## Ba₃AsN [Pnma]
HSE results
calculated smallest direct gap: 1.07 eV

## Sr₂RuC₁₈H₁₈Br₆ [P1̄]
HSE results
calculated smallest direct gap: 2.59 eV
calculated band gap in the presence of spin-orbit coupling: 2.46 eV

## Cs₃ZrTeBr₅ [Cmmm]
HSE results
calculated smallest direct gap: 1.75 eV
calculated band gap in the presence of spin-orbit coupling: 1.66 eV

## ordered Hg₀.₂₅Zn₀.₇₅Se [I4̄2m]
HSE results
calculated smallest direct gap: 1.62 eV
calculated band gap in the presence of spin-orbit coupling: 1.48 eV

## Hf₂TiSiO₈ [I4̄]
HSE results
calculated smallest direct gap: 5.25 eV

## murdochite-type PbCu₆O₈
r2SCAN+U results
calculated smallest direct gap: 0.95 eV
calculated band gap in the presence of spin-orbit coupling: 0.96 eV

## KDyS2 [R-3m]
HSE results
remark: 4f levels left out
calculated smallest direct gap: 4.01 eV

## Tl₂SnTe₅ [I4/mcm]
HSE results
calculated smallest direct gap: 0.31 eV
calculated band gap in the presence of spin-orbit coupling: 0.20 eV
observed: Tl2SnTe5 (phase not stated): band gap 0.25 eV (Seebeck curve shape)

## CsKAl2O4 [Pbca]
HSE results
calculated smallest direct gap: 5.93 eV

## (SF₃)(BF₄) [R3]
HSEsol results
calculated smallest direct gap: 8.11 eV
ρ_calc: 1.71 g/cm3
decomposition energy (negative if stable): -13 meV atom⁻¹

## Ag₃PTe₄ [Pmn2₁]
HSE results
calculated smallest direct gap: 0.64 eV
calculated band gap in the presence of spin-orbit coupling: 0.49 eV

## SeO₂ [P4₂/mbc]
HSE06+D3 results
calculated smallest direct gap: 5.46 eV
ρ_calc: 4.27 g/cm3
decomposition energy (negative if stable): -202 meV atom⁻¹
observed: density 4.161 g/cm³ (downeyite, X-ray)

## BaCd₂Sb₂ [Pnma]
HSE06+D3 results
calculated smallest direct gap: 0.78 eV
ρ_calc: 6.73 g/cm3
decomposition energy (negative if stable): 22 meV atom⁻¹

## AgPbF₃ [Pnma]
HSE results
calculated smallest direct gap: 3.73 eV

## 1T-PtS₂ [P3̄m1]
r2SCAN+rVV10 results
calculated smallest direct gap: 1.03 eV

## K₂Li₂SrBi₂ [R3̄m]
HSE06+D3 results
calculated smallest direct gap: 1.14 eV
ρ_calc: 4.79 g/cm3
decomposition energy (negative if stable): 53 meV atom⁻¹